Simulation summary

* MgZn3O4 (C2/m): DFT (r2SCAN) energy of formation -1.95 eV per atom
* ScZn2SbO6 (R3), neutral O interstitial, 40-atom cell, from the pure elements: r²SCAN+D3(BJ)-ATM defect formation energy 1.90 eV